DFT results

SrAu<sub>6</sub>Si in R-3m; HSE; theoretical band-gap energy 0.00 eV
Cd5Zn2STe6 in P1, As substituting for Te (site 6 of 6), 1 in 12; GGA-PBEsol; theoretical widest band gap in the vicinity of the Fermi level 0.643 eV; theoretical E<sub>LUMO</sub> − E<sub>HOMO</sub> 0.000 eV
Ca3Mg2Ag in P4/mmm, (110) surface, 10.5 Å film; GGA-PBEsol; electron work function 3.00 eV
La<sub>6</sub>IrCoPt<sub>2</sub> in R3; vdW-DF2; density of electronic states g(E) within roughly 0.4 eV on either side of the Fermi level 0.824 states/eV per atom
Co<sub>5</sub>Ge in Cmmm, neutral v<sub>Co</sub> (site 3 of 3), 36-atom cell; GGA-PBEsol; density of electronic states g(E) within roughly 0.4 eV on either side of the Fermi level 1.262 states/eV per atom; spin polarization near E<sub>F</sub> -47.38 %; net spin magnetic moment per cell 36.66 μ_B; maximum local spin moment 1.539 μ_B
AuI in C2/m, neutral Au vacancy (site 2 of 2), 32-atom cell, I-rich; PBEsol+D3(BJ) (remark: doubtful: it includes the strain energy of another functional's geometry); ΔE<sub>f</sub> -0.09 eV
Mg3Y3Cu2Ga in P31m, neutral Ga-on-Mg antisite, 27-atom cell; r²SCAN; mean outward NN displacement Δr around the defect -0.040 Å; largest displacement of a host atom 0.107 Å
CoPtNi<sub>2</sub>Al<sub>4</sub>(110) surface in P4mm, 6.1 Å film; GGA-PBEsol; density of electronic states g(E) within roughly 0.2 eV on either side of the Fermi level 0.519 states/eV per atom; spin polarization near E<sub>F</sub> -9.19 %; maximum local spin moment 0.436 μ_B